PBE gives alpha-silicon nitride in P31c, trigonal (+2% biaxial strain in the (0001) plane, other dimensions held) a strain-induced change in total energy of 13.60 meV/atom and a mean in-plane normal stress in the tension-positive convention of 10.07 GPa.
SevenNet-l3i5 (machine-learned potential) predicts that InGa₂AlO₆ in Cm, monoclinic (-3% uniaxial strain along [100], other dimensions held) has a strain-induced change in total energy of 6.406 meV/atom and a stress along the uniaxial loading direction (positive for tension) of -6.050 GPa.
PBEsol gives W₂MoO₉ in P-3m1, trigonal (-1.2% biaxial strain in the (11-20) plane) a strain-induced change in total energy of 5.460 meV/atom and a mean in-plane normal stress in the tension-positive convention of -5.188 GPa.
LDA predicts that Pd2Au2In3Sn in Amm2 (-1.2% uniaxial strain along [001]) (remark: doubtful) has a strain-induced change in total energy of 0.542 meV/atom.
MACE-MPA-0 (machine-learned potential) predicts that zinc-blende GaAs in F-43m (+1.5% biaxial strain in the (110) plane, other dimensions held) has a strain-induced change in total energy of 4.860 meV/atom and a mean in-plane normal stress in the tension-positive convention of 2.099 GPa.
PET-OMat-S (machine-learned potential) predicts that SnOS in P2₁3, cubic (+2% uniaxial strain along [110]) has a strain-induced change in total energy of 0.928 meV/atom and a stress along the uniaxial loading direction (positive for tension) of 0.948 GPa.
PET-MAD-S 1.6 (machine-learned potential) gives hafnium indium carbide MAX phase (+4.5% biaxial strain in the (0001) plane, other dimensions held) a strain-induced change in total energy of 57.60 meV/atom and a mean in-plane normal stress in the tension-positive convention of 11.01 GPa.
Tersoff (force field) gives SiGe in Cm, monoclinic (+2.4% uniaxial strain along [010]) a strain-induced change in total energy of 5.496 meV/atom and a stress along the uniaxial loading direction (positive for tension) of 3.453 GPa.